First-principles data

Crystal, Symmetry, System, Method, Remark, Electron effective mass [m_e]
B4N3P, R-3m, -, GFN1-xTB (tight binding), -, 1.03
Janus SSeSn, -, -0.5% biaxial strain in the (0001) plane, PBE+D3(BJ), -, 0.33
N4Si2Zr, "P2_1/m, monoclinic", -, PBE, doubtful, 1.48
AsO6Pb2Sc, "Fm-3m, cubic", -, PBE, doubtful, 0.50
ordered Sc0.6Al0.2Ga0.2N, "Cm, monoclinic", -, PBEsol, -, 0.35
ordered Ge0.5Si2.5N4, "I-4, tetragonal", -3% biaxial strain in the (001) plane, PBE, doubtful, 0.93
Mg2O6SiZr, "R3, rhombohedral", on the lattice of Mg2TiSiO6, r2SCAN, doubtful, 2.28
C6HfSi5, "P3m1, trigonal", -, GFN1-xTB (tight binding), doubtful, 7.83
AuBr, "P4_2/ncm, tetragonal", -, vdW-DF-C09, -, 0.58
3R-S2W, "R3m, rhombohedral", -, PBEsol+D3(BJ), -, 0.47
O3SbTl, "R-3, rhombohedral", on the lattice of BiSbO3, r2SCAN, -, 0.91
AlAs3Ga2, "P3m1, trigonal", +1.2% biaxial strain in the (0001) plane, GLLB-SC, -, 0.08